AuCuSn<sub>2</sub> (P-3m1), (10-10) slab, film thickness 7.5 Å by DFT-PBE -> average nearest-neighbor distance 2.680 Å, vertical distance between the film's topmost and bottommost nuclei 5.691 Å, min. internuclear distance 2.665 Å
GeSiO<sub>4</sub> (I4<sub>1</sub>md), (110) slab, film thickness 6.5 Å by DFT-PBEsol -> average nearest-neighbor distance 1.766 Å, vertical distance between the film's topmost and bottommost nuclei 6.194 Å, min. internuclear distance 1.707 Å
Li<sub>3</sub>Cl<sub>2</sub>I (I4/mmm), (100) slab, film thickness 9.7 Å by DFT-PBEsol (remark: doubtful: the cell's symmetry or starting geometry may have kept it from a lower structure) -> average nearest-neighbor distance 2.528 Å, vertical distance between the film's topmost and bottommost nuclei 8.340 Å, min. internuclear distance 2.395 Å
CaC2-II (C2/c), (010) surface, 6.1 Å film by DFT-r2SCAN -> average nearest-neighbor distance 1.663 Å, vertical distance between the film's topmost and bottommost nuclei 4.859 Å, min. internuclear distance 1.251 Å
GeSc<sub>2</sub>SeTe<sub>3</sub> (Imm2), (010) slab, film thickness 5.7 Å by DFT (LDA) -> average nearest-neighbor distance 2.671 Å, vertical distance between the film's topmost and bottommost nuclei 3.542 Å, min. internuclear distance 2.553 Å
GeAsSe (Pnna), sheet, 3-layer stack by r2SCAN+D3(BJ) -> average nearest-neighbor distance 2.391 Å, vertical height h between the lowest and highest atoms 15.35 Å, average interlayer spacing 5.994 Å
PdNi<sub>4</sub> (C2/m), (100) slab, film thickness 10.8 Å by DFT-PBEsol -> average nearest-neighbor distance 2.408 Å, vertical distance between the film's topmost and bottommost nuclei 9.631 Å, min. internuclear distance 2.332 Å
NiAs-type VP (P63/mmc), (10-10) surface, 8.0 Å film by DFT-PBEsol -> average nearest-neighbor distance 2.327 Å, vertical distance between the film's topmost and bottommost nuclei 7.186 Å, min. internuclear distance 2.285 Å
PtNiSi<sub>2</sub>, (010) film, approximately 12 Å thick, indexed in the ordered unit cell, with Ir on the outermost Pt sites by DFT-PBEsol -> average nearest-neighbor distance 2.297 Å, vertical height h between the lowest and highest atoms 10.26 Å, nearest-neighbor distance between a substituted site and the rest of the film 2.302 Å
WMo3SeTe7 (Pm), sheet, 1 layer by PBE+D3(BJ) -> average nearest-neighbor distance 2.704 Å, vertical height h between the lowest and highest atoms 10.67 Å, unit cell dimension a 3.422 Å, lattice parameter b 6.218 Å
Nb<sub>3</sub>B<sub>2</sub> (P4/mbm), (100) slab, film thickness 6.2 Å by DFT-PBEsol -> average nearest-neighbor distance 2.125 Å, vertical distance between the film's topmost and bottommost nuclei 4.891 Å, min. internuclear distance 1.756 Å
Ge (P6<sub>3</sub>/mmc), (0001) slab, film thickness 12.0 Å by DFT-PBEsol -> average nearest-neighbor distance 2.850 Å, vertical distance between the film's topmost and bottommost nuclei 9.430 Å, min. internuclear distance 2.825 Å
IrPtGeSi (P2<sub>1</sub>/m), (010) slab, film thickness 5.4 Å by DFT-PBEsol -> average nearest-neighbor distance 2.379 Å, vertical distance between the film's topmost and bottommost nuclei 3.686 Å, min. internuclear distance 2.333 Å
ScNi<sub>2</sub>Si<sub>2</sub> (I4/mmm), (100) slab, film thickness 3.8 Å by DFT-PBE -> average nearest-neighbor distance 2.306 Å, vertical distance between the film's topmost and bottommost nuclei 2.440 Å, min. internuclear distance 2.231 Å
AlN (Fm-3m), (110) slab, film thickness 4.3 Å by DFT-r2SCAN -> average nearest-neighbor distance 1.973 Å, vertical distance between the film's topmost and bottommost nuclei 2.773 Å, min. internuclear distance 1.956 Å
rock-salt LaS, (001) slab, film thickness 14.5 Å by DFT-PBEsol -> average nearest-neighbor distance 2.851 Å, vertical distance between the film's topmost and bottommost nuclei 11.84 Å, min. internuclear distance 2.777 Å
BP (P-6m2), sheet, 4-layer stack by rev-vdW-DF2 -> average nearest-neighbor distance 1.855 Å, vertical height h between the lowest and highest atoms 10.81 Å, average interlayer spacing 3.600 Å
NbVO<sub>5</sub> (Pmn2<sub>1</sub>), (100) slab, film thickness 9.3 Å by DFT-PBE -> average nearest-neighbor distance 1.749 Å, vertical distance between the film's topmost and bottommost nuclei 8.487 Å, min. internuclear distance 1.601 Å
FeCu<sub>3</sub> (P4/mmm), (110) slab, film thickness 3.6 Å by DFT-PBE -> average nearest-neighbor distance 2.475 Å, vertical distance between the film's topmost and bottommost nuclei 1.752 Å, min. internuclear distance 2.383 Å
hexagonal Laves phase ZrAl<sub>2</sub>, (10-10) slab, film thickness 9.2 Å by DFT-PBE -> average nearest-neighbor distance 2.749 Å, vertical distance between the film's topmost and bottommost nuclei 8.084 Å, min. internuclear distance 2.486 Å
Ga<sub>6</sub>Te<sub>4</sub>SeS, sheet by DFT-PBEsol -> average nearest-neighbor distance 2.484 Å, vertical height h between the lowest and highest atoms 5.512 Å, unit cell dimension a 3.944 Å, lattice parameter b 22.86 Å, mean bond length at the Se site for 3-fold coordination 2.498 Å, mean bond length at the S site for 3-fold coordination 2.388 Å
omega-phase Ti, (11-20) slab, film thickness 6.8 Å by DFT-PBEsol -> average nearest-neighbor distance 2.624 Å, vertical distance between the film's topmost and bottommost nuclei 4.372 Å, min. internuclear distance 2.536 Å
WGe<sub>2</sub> (I4/mmm), (001) slab, film thickness 4.1 Å by DFT-PBEsol -> average nearest-neighbor distance 2.644 Å, vertical distance between the film's topmost and bottommost nuclei 2.626 Å, min. internuclear distance 2.626 Å
Ba<sub>3</sub>In<sub>2</sub>O<sub>6</sub> (I4/mmm), (101) slab, film thickness 8.2 Å by DFT-PBEsol -> average nearest-neighbor distance 2.237 Å, vertical distance between the film's topmost and bottommost nuclei 7.644 Å, min. internuclear distance 2.038 Å